* Si: silicon with 3 B added and 1 Si removed, in charge state −1, structure 9d70fd: PBEsol energy from the start 0.64 eV
* TiN: the TiN(001) surface with 1 Cl, 1 O and 1 H added, and 1 Ti removed, structure ea5ec0: PBEsol energy from the start 1.13 eV
* ZrO2: monoclinic ZrO2 with 1 C and 1 Y added, and 1 Zr removed, in charge state −1, structure be8027: PBEsol energy from the start -0.29 eV
* SiC: 4H-SiC with 3 O added and 1 C removed, in charge state +2, structure 5f820d: PBEsol energy from the start -0.78 eV
* SiO2: α-quartz with 1 F and 2 H added, in charge state −1, structure 9722ab: r2SCAN energy from the start -1.66 eV
* GaN: GaN with 1 C, 1 Mg and 1 H added, and 2 Ga removed, in charge state +1, structure 7984ea: PBEsol energy from the start -2.05 eV
* HfO2: polar orthorhombic HfO2 with 1 La and 1 Zr added, and 2 Hf and 1 O removed, in charge state −2, structure 465862: PBEsol energy from the start -0.26 eV
* InP: the InP(110) surface with 2 O, 1 Si and 2 H added, structure 519f0a: PBEsol energy from the start 0.98 eV